According to RPBE, grain boundary diffusion of Mg along the Σ5 (310)[001] symmetric tilt grain boundary in fcc Cu (remark: the same calculation in r2SCAN missed its lab check; may depend on the cell's width) has an E$_m$ of the Mg interstitial/interstitialcy along [001] of 1.22 eV.